Computed values

According to rSCAN, a neutral N vacancy defect (site 1 of 2) in beta-tantalum heminitride (N-rich limit, 27-atom supercell) (remark: doubtful: it includes the strain energy of another functional's geometry) has a defect formation energy of 3.59 eV.